ICl3 [P-1]
functional: r²SCAN+rVV10
formation energy: -0.35 eV per atom
measured: formation enthalpy = -88.5 kJ/mol (298 K)

LiLaI2 [R-3m]
functional: r²SCAN+rVV10
spin polarisation of the current, negative for the minority spin: 0.0 %
root-mean-square Fermi velocity: 4.85 10⁵ m/s
lowest plasma frequency of any direction: 0.68 eV
resistivity times mean free path: 42.7 10⁻¹⁶ Ω m²
resistivity times mean free path, along the best axis: 29.4 10⁻¹⁶ Ω m²
resistivity times mean free path, along the worst axis: 463.6 10⁻¹⁶ Ω m²